{"compound": "Al2Y3BN6", "space_group": "No. 156", "method": "PET-OMAD-S (machine-learned potential)", "average volume per atom [Å³ per atom]": 13.4}
{"compound": "Dy9Mn5Cu4", "space_group": "Pmmm", "method": "DFT (PBE)", "average volume per atom [Å³ per atom]": 21.9}
{"compound": "NbLi3As2Cl2", "space_group": "No. 42", "system": "under 3 GPa pressure", "method": "DFT (PBEsol)", "average volume per atom [Å³ per atom]": 16.8}
{"compound": "CdAuGe8", "space_group": "No. 65", "method": "DFT (PBEsol)", "average volume per atom [Å³ per atom]": 20.5}